Calculated properties

Al8C3N4 [R-3m, no. 166], tin substituting for aluminum (Sn(Al)) (next to 1 C and 3 N), 1-in-24 replacement | LDA (remark: doubtful: it includes the strain energy of another functional's geometry) | substitution energy 3.0 eV
lanthanum manganese gallium selenide La3MnGaSe7 [P63, no. 173], chlorine substituting for selenium (Cl(Se)) (site 2 of 3), 1-in-28 replacement | LDA (remark: not the ground state; doubtful: it includes the strain energy of another functional's geometry) | substitution energy -0.6 eV
intermetallic AgCu4Bi [F-43m, no. 216], magnesium substituting for silver (Mg(Ag)), 1-in-4 replacement | r2SCAN+rVV10+SOC | substitution energy -0.7 eV
Cr [Pm-3n], Si substituting for Cr (14-fold site), 1 in 32 | PBEsol | substitution energy -0.9 eV